GeSiO4 [Cmmm], -1% uniaxial strain along [100] by DFT-LDA → volume per atom 8.3 A^3/atom
PtPdSe4 [P21/c], -2% uniaxial strain along [001] by HSEsol → theoretical minimum vertical band gap 1.406 eV
In2NP [P3m1] by WC → volume per atom 20.5 A^3/atom
ZrSe$_2$, ultrathin sheet by PW91 (remark: without LO-TO splitting) → top zone-centre optical mode 249 cm^-1